Calculations on Ag₅Ba₁₂Rh₂ (C2/m) with DFT (r2SCAN) yield an average Bader volume of Ba of 40.2 Å³, an average Bader volume of Rh of 40.1 Å³ and an average Bader volume of Ag of 56.2 Å³.
With r2SCAN+rVV10 shifted to the HSE06 gap, we obtain for Na3NdTm2Te6 (C2/m) (remark: 4f levels left out) a calculated optical absorption onset relative to E_g of 1.05 eV, a direct absorption onset at α = 10 μm⁻¹ of 2.93 eV, a direct optical absorption coefficient α at λ = 589 nm of 0.00 per μm and a η_max of an ideal 0.5 μm thick solar cell (direct transitions only) of 4.6 %.
With DFT (r2SCAN), we obtain for Ir₄LaMg (F4̄3m) a DOS at E_F with SOC of 1.04 per eV per atom and an E_coh with spin-orbit coupling of 5.68 eV per atom.
Calculations on C4H16Mo4N2O14 (P-1) with r2SCAN+U+rVV10 yield a N 2p PDOS per atom integrated over occupied states of 3.6, a band center ε_2p − E_VBM of occupied N states of -6.21 eV, a H 1s PDOS per atom integrated over occupied states of 0.6, a band center ε_1s − E_VBM of occupied H states of -5.03 eV, a Mo 4d PDOS per atom integrated over occupied states of 3.3 and a band center ε_4d − E_VBM of occupied Mo states of -3.69 eV.
Calculations on K₂NdO₁₅P₅ (Cc) with DFT (r2SCAN) yield an elastic tensor component C11 of 84.4 GPa, an elastic tensor component C12 of 39.7 GPa, an elastic tensor component C13 of 37.0 GPa, an elastic tensor component C22 of 74.9 GPa, an elastic tensor component C23 of 28.7 GPa and an elastic tensor component C33 of 102 GPa.
With r2SCAN+rVV10, we obtain for Bi₃Na₃Sr₂Yb (Amm2) a reflectance at 450 nm of 45 %, a reflectance at 550 nm of 42 %, a reflectance at 633 nm of 37 % and a reflectance at 650 nm of 36 %.
With r2SCAN+U, we obtain for Sr3InCrO6 (R-3c) an In 5s PDOS per atom integrated over occupied states of 0.6, a band center ε_5s − E_VBM of occupied In states of -5.47 eV, an In 5p PDOS per atom integrated over occupied states of 0.8, a band center ε_5p − E_VBM of occupied In states of -3.45 eV, a Cr 3d PDOS per atom integrated over occupied states of 4.1 and a band center ε_3d − E_VBM of occupied Cr states of -1.92 eV.
Calculations on Al₂CaF₈ (C2/c) with DFT (r2SCAN) yield a volume of 12.3 Å³/atom.
Calculations on Cs₂F₈Ni₃ (C2/m) with r2SCAN+U yield an effective DOS N_v (T = 300 K) of 1.3e+21 cm⁻³, an energy separation to the next valence band of the same spin of 0.11 eV and an absolute VBM↑–VBM↓ separation of 0.12 eV.
With r2SCAN+U, we obtain for Ce₃K₃O₈Pu (R3̄m) a d_NN(Pu–O) of 2.26 angstrom, a d_NN(Ce–O) of 2.41 angstrom and a d_NN(K–O) of 2.86 angstrom.
With DFT (r2SCAN), we obtain for ScPd6Au5 (Immm) a ħω_p of 4.29 eV, a root mean square (RMS) electron velocity on the Fermi surface of 6.62 ×10⁵ m/s, a bulk resistivity × electron mean free path of 18.9 ×10⁻¹⁶ Ω m², a minimum plasma frequency of 3.90 eV, a largest intraband plasma frequency of 4.56 eV and a resistivity × MFP along the best axis of 16.7 ×10⁻¹⁶ Ω m².
With DFT (r2SCAN), we obtain for Fe₃MoSc₂ (P6₃/mmc) a volume of 15.4 Å³/atom.
Calculations on Bi₂Cs₃Sc (Ibam) with hybrid DFT (HSE06) yield a calculated minimum direct band gap of 0.93 eV, a calculated E_gap with SO coupling of 0.74 eV and a calculated minimum direct band gap with spin-orbit coupling of 0.74 eV.
Calculations on CuO₈P₂Pb₂ (C2/m) with DFT (r2SCAN) yield a volume of 14.7 Å³/atom.
Calculations on CuGe₂MgO₆ (C2/c) with DFT (r2SCAN) (remark: elastically unstable) yield a ρ of 4.96 g/cm³.
Calculations on Al₂HfPt₄Zr (P6̄m2) with DFT (r2SCAN) yield a bulk modulus B_0 of 196 GPa.
Calculations on Ag5Al2F12 (C2/m) with DFT (r2SCAN) yield an Ag 4d PDOS per atom integrated over occupied states of 9.8, a band center ε_4d − E_VBM of occupied Ag states of -1.29 eV, an Al 3p PDOS per atom integrated over occupied states of 0.5, a band center ε_3p − E_VBM of occupied Al states of -6.39 eV, a F 2p PDOS per atom integrated over occupied states of 5.7 and a band center ε_2p − E_VBM of occupied F states of -4.69 eV.
Calculations on RhSb (Pnma) with DFT (r2SCAN) yield a resistivity × MFP, worst axis of 22.7 ×10⁻¹⁶ Ω m².
Calculations on Cm3PS2 (Immm) with DFT (r2SCAN) yield a total magnetization of 0.00 μB per formula unit.
Calculations on PtSbTa₆ (Pm3̄) with DFT (r2SCAN) (remark: metallic, and in good metals electrons carry most of the heat) yield a bulk/shear modulus ratio of 2.82, a longitudinal speed of sound of 4.41 km/s, a speed of sound (transverse waves) of 2.16 km/s, a Debye sound velocity v_D of 2.43 km/s, a Θ_D of 277 K and a minimal lattice thermal conductivity (k_min) of 0.71 W/(m·K).
With r2SCAN+rVV10 shifted to the HSE06 gap, we obtain for Bi2TeSeI2 (Pm) a refractive index at 589 nm for light polarized almost perpendicular to the bc plane of 3.61, a refractive index (589 nm, 8° from c) of 4.00 and a real part of the refractive index for E ∥ b at 589 nm of 4.00.
With hybrid DFT (HSE06), we obtain for Br₅ClMoRb₂ (Fmm2) a calculated minimum direct band gap of 1.29 eV.
With DFT (r2SCAN), we obtain for Au₃SrZn (I4mm) a d_NN(Au–Zn) of 2.47 angstrom and a d_NN(Sr–Au) of 3.42 angstrom.
Calculations on BaCo₄P₄Sc (P4/mmm) with DFT (r2SCAN) yield an elastic tensor component C11 of 224 GPa, an elastic tensor component C12 of 32.6 GPa, an elastic tensor component C13 of 77.7 GPa, an elastic tensor component C33 of 170 GPa, an elastic tensor component C44 of 72.0 GPa and an elastic tensor component C66 of 75.9 GPa.